1. LaCoPdP2 (lanthanum cobalt palladium phosphide), (110) surface slab, ~8 Å thick ({100} of the parent tetragonal lattice), outermost Co replaced by Ru: r²SCAN work function 4.00 eV
2. V2CrB6 (vanadium chromium boride) [P6/mmm, No. 191], (10-10)-oriented surface, 4.4 Å thin film: PBEsol work function 5.53 eV
3. YScAuAg intermetallic, (110) surface slab, approx. thickness 10 Å, Cu instead of the outermost Ag: PBEsol work function 3.38 eV
4. Au2SiTe4(1 0 1) [I-42m, No. 121], 15.6 Å thin film: HSE06 work function 5.25 eV
5. MgPt5Zn4 [P4/mmm], (101) surface, 8.5 Å film: r2SCAN+SOC work function 4.30 eV
6. CuZn3Ga intermetallic [Cmcm, No. 63], (0 1 0)-oriented surface, 5.7 Å thin film: LDA work function 3.91 eV
7. Rb2MnCu2Te4 (rubidium manganese copper telluride), (110) surface slab, ~8 Å thick, indexed on the ordered crystal's axes, outermost Te replaced by S: PBEsol work function 4.02 eV
8. Ru3Co intermetallic [P6_3/mmc, No. 194], (0001)-oriented surface, 4.2 Å thin film: MS0 (remark: doubtful) work function 5.09 eV
9. Ti6GeSi2(10-10) [P-62m, No. 189], 17.8 Å thin film: rVV10 work function 4.19 eV
10. ZrNbSb (zirconium niobium antimonide) [Pnma, No. 62], (1 0 0)-oriented surface, 7.3 Å thin film: PBEsol work function 3.08 eV
11. Hf2CoN2 (hafnium cobalt nitride) [I4/mmm, No. 139], (0 0 1)-oriented surface, 17.4 Å thin film: LDA work function 3.18 eV
12. Sr6Rh2Ag intermetallic [P-31m, No. 162], (11-20)-oriented surface, 3.7 Å thin film: HSE06 work function 2.48 eV
13. SrMgPdSi2 [I-4m2], (100) surface, 4.2 Å film: mBEEF work function 2.83 eV
14. La6Co2Pd intermetallic, (11-20) surface slab, ~14 Å thick ({10-10} of the parent hexagonal lattice), outermost La replaced by Y: HSE06 work function 2.77 eV
15. PdLaGeP(1 0 0) [P4/nmm, No. 129], 6.2 Å thin film: PBEsol work function 3.74 eV
16. PdAuSb2, (10-10) film, about 15 Å thick, with Bi for the outermost Sb: PBEsol work function 4.11 eV
17. VRh2 intermetallic, (100) surface slab, ≈10-Å-thick layer: OFR2 work function 4.41 eV
18. Nb5Cr4Fe intermetallic [P4/mmm, No. 123], (1 0 1)-oriented surface, 12.0 Å thin film: r2SCAN+rVV10 work function 3.98 eV
19. Sc6PtSe2 [P-62m], (10-10) surface, 12.9 Å film: r2SCAN+SOC work function 3.30 eV
20. BaZnAl3 intermetallic, (100) surface slab, ≈13-Å-thick layer: HSE06 work function 3.57 eV
21. Ni2SeTe2 [P-1], (001) surface, 9.9 Å film: PBEsol work function 4.63 eV
22. La4AuAg2Ga intermetallic [R-3m, No. 166], (11-20)-oriented surface, 7.9 Å thin film: r²SCAN work function 3.10 eV
23. Ta6V7 intermetallic [R-3m, No. 166], (10-11)-oriented surface, 12.8 Å thin film: HSEsol work function 4.09 eV
24. HfZrBiSb (hafnium zirconium bismuth antimonide), (11-20) surface slab, approx. thickness 10 Å, Pb instead of the outermost Bi: PBEsol work function 4.01 eV